Q: What does r2SCAN meta-GGA give for Fe on Hf's site in monoclinic HfO2 [P21/c] (net spin 6 μB at charge +2 and 5 μB at charge +1) (remark: the same atoms are lower as another defect; the spin is unsure; one charge would lose its carrier to a band; such energies were too low in their lab check)?
A: The vertical emission energy if radiative (electron capture at charge +2) is 4.15 eV.

Task: estimate the rev-vdW-DF2//r²SCAN+rVV10 result for the reaction Al* + 3 F* + 3 CH3SH(g) → Al(SCH3)3(g) + 3 HF(g) at the added Al atom (originally bonded to 5 F) on α-AlF3(01-12) with an added AlF3 monomer (1.92 nm² surface cell) (remark: r2SCAN+rVV10 missed its lab check on which materials etch).
Answer: overall reaction energy per atom removed 5.06 eV

Task: estimate the r2SCAN meta-GGA result for an O atom (bonded to 2 In, 1 Ga and 1 Zn; 2.89 Å from the defect) at an O vacancy holding one H (charge -1; as H on metal; the missing O was bonded to 2 Ga and 1 Zn; nearest metals Ga at 1.6 Å, Zn at 1.6 Å, Ga at 1.9 Å, Zn at 3.6 Å and Ga at 3.8 Å) in amorphous InGaZnO4 (remark: such values missed their lab check; a learned potential made the glass; metals trap two of the electrons, and in HSE06 such forms are almost never as stable as charge +1; includes a lasting rearrangement of the glass).
Answer: quadrupole coupling C_Q of ¹⁷O 3.09 MHz and field-gradient asymmetry η 0.83

Q: What does r2SCAN meta-GGA give for Heusler AgAuZn2 (remark: not checked against measurements)?
A: The squared Drude plasma energy is 86.4 eV².

Task: estimate the HSE06 hybrid DFT result for AlN (wurtzite), Y content 8.33% of all cation sites, Y in alternate (0001) layers only (Al44Y4N48 supercell, cell shape and volume relaxed to zero stress) (remark: the same calculation in r2SCAN+rVV10 missed its lab check).
Answer: optical permittivity perpendicular to c 4.37 and optical permittivity along c 4.48

Task: estimate the DLPNO-CCSD(T)/CBS//B3LYP-D4 plus ωB97M-V/SMD solvation result for water attack on the SiN_x model cluster Si(NH2)F2-NHSiH3 in the aqueous phase with rupture of the Si–N bond (associative route in pure H₂O, 3 explicit waters in addition to the reactants) (remark: this method missed its lab check; the change with temperature is unreliable; probably overstates the barrier, as another protonated group would leave first; another path, with a much lower barrier, may be taken instead; ωB97M-V's Si-N barriers are far below those from measured etch rates).
Answer: log10 of the Eyring rate per bond in s⁻¹ (80 °C, in pure water) 2.1 and log10 of the Eyring rate per bond in s⁻¹ (160 °C, in pure water) 3.7

Task: estimate the CCSD(T)//ωB97X-D3(BJ) result for the gas-phase dissociation RuOF → RuO + F (remark: not checked against measurements; some of this molecule's thresholds have a large triples correction; a ground state's spin is unsure).
Answer: bond dissociation energy at 0 K 4.84 eV

Task: estimate the HSE06-D3(BJ)//r²SCAN+rVV10 result for the etch step (*Ge)2SiF2 → the surface without it + SiF2(g) (SiF2 leaving; once the site has reacted with 1 F2; Ge in place of three of the site's Si neighbours) on Si(100)-(2×1) surface with every surface dimer terminated by one F per atom (1.18 nm² surface cell) (remark: not checked against measurements).
Answer: reaction energy (to the adsorbed products, before desorption) 2.53 eV

Q: What does RPBE ΔSCF on r²SCAN+rVV10 geometries give for an N atom (bonded to 2 C and Sn, and to Ir of the surface; one of 2 alike) of intact adsorbed Sn(NMe2)4 on Ir(111) with a quarter monolayer of O adsorbed at fcc hollows in a (2×2) pattern (at a coverage of 0.98/nm²) (remark: not checked against measurements; partly dissociated, with a bond stretched by over 18%)?
A: The core-level N 1s binding-energy shift (relative to N bonded to 2 C and Sn in gaseous Sn(NMe2)4, after adding the adsorbate-free surface's work function) is -0.20 eV.

Q: What does PBEsol at r²SCAN's lattice give for an oxygen–zirconium defect pair (O_N–Zr_Al) in AlN (charge 0, Cs symmetry, atom: the defect's O, with 3 Al and 1 Zr as neighbours) (remark: the ground state's spin is unsure)?
A: The single-atom (Einstein) wavenumber (stiffest axis, with all other atoms held) is 587 cm-1.

Task: estimate the RPBE ΔSCF on r²SCAN+rVV10 geometries result for a C atom (in C7H9; bonded to 2 H and 2 C) of the adsorbed product of the step Ru(EtCp)2 → Ru(EtCp)* + EtCp* on Ru(0001)-(2×2) with 0.25 ML of O in hcp sites (at a coverage of 0.99/nm²) (remark: its lab check passed, but had no case like this; the product may have lower forms).
Answer: core-level C 1s binding energy (from the Fermi level, calibrated to one measured line) 284.85 eV

Q: What does r²SCAN+rVV10 give for the reaction Si-CH3 + H2 → Si-H + CH4 of one molecule with one Si-CH3 bond in non-crystalline SiCN hydrogenated to 39 at.% H (cell formula Si36N22C28H54) (final state, single site selected for low ETS, initially d(Si–C) = 1.87 Å, attacked Si bonded to 2 N + 2 C, leaving C to 3 H + 1 Si at θ = 109°, 110°, 114° from this bond) (remark: the glass is a bond-switching model)?
A: The Bader charge of the attacked Si is 2.87 e and the Bader charge of the molecule's attacking H is -0.68 e.

Q: What does optB88-vdW//rev-vdW-DF2 give for the reaction BH* → B* + H* on Rh(111) precovered with 13.9 F per nm² (1.01 nm² cell) (remark: the same calculation in rev-vdW-DF2 missed its lab check on clean surfaces' barriers; only an estimate, as no saddle converged)?
A: The energy of the transition state less that on the clean surface, both relative to the gas is 2.68 eV.

Q: What does LAK on r²SCAN geometries give for an O atom (neighbours Zn at 1.86 Å (which has 4 O), Zn at 1.90 Å (4 O), Zn at 1.93 Å (4 O); 2.78 Å from the defect) at an O vacancy holding one H (charge -1; as H on metal; the missing O was bonded to 4 Zn; nearest metals Zn at 1.8 Å, Zn at 1.8 Å, Zn at 2.2 Å, Zn at 2.7 Å and Zn at 3.3 Å) in non-crystalline Ga-Zn oxide of metal composition Ga:Zn = 1:5 (remark: such values missed their lab check; a learned potential made the glass; metals trap two of the electrons, and in HSE06 such forms are almost never as stable as charge +1)?
A: The quadrupole coupling C_Q of ¹⁷O is 3.65 MHz and the field-gradient asymmetry η is 0.52.

Q: What does transition-state theory on HSE06-D3(BJ)//r²SCAN+rVV10 give for the reaction O-Zr(NMe2)3* + H → O-Zr(NMe2)2* + HNMe2 (ligand's removal by a hydrogen atom; following O-H* + Zr(NMe2)4 → O-Zr(NMe2)3* + HNMe2; the grafted Zr is bonded to one O and one OH of the surface) on α-cristobalite SiO2(101) with 4.9 single silanols per nm² (1.63 nm² cell) (remark: not checked against measurements; a lower path may exist; an electron probably moves on adsorption; the surface has already gained unpaired spins)?
A: The log10 of the rate constant of crossing the barrier in s⁻¹ (from the adsorbed state, 100 °C) is 10.2, the log10 of the rate constant of crossing the barrier in s⁻¹ (from the adsorbed state, 200 °C) is 10.7, the log10 of the rate constant of crossing the barrier in s⁻¹ (from the adsorbed state, 300 °C) is 11.1 and the log10 of the rate constant of crossing the barrier in s⁻¹ (from the adsorbed state, 400 °C) is 11.3.

Task: estimate the RPBE ΔSCF on r²SCAN+rVV10 geometries result for a surface Ru atom (bonded to 6 Al and 4 Ru, and to Si of the adsorbate; level with the adsorbate-free surface's top heavy atom) beside reacted SiCl4 (split into Cl2Si (on Ru) and 2 × Cl (on Al and Ru)) on clean (110) surface of RuAl (at a coverage of 1.00/nm²) (remark: its lab check passed, but had no case like this; other products may be lower).
Answer: core-level Ru 3d5/2 binding-energy shift (relative to the substrate's own line) 0.35 eV